DFT results

crystal & symmetry & theory & density of states N(E) averaged over approximately E$_{F}$ ± 0.2 eV [states/eV per atom] \\
\hline
ZnAu$_{4}$ & R$\bar{3}$m & PBE & 0.300 \\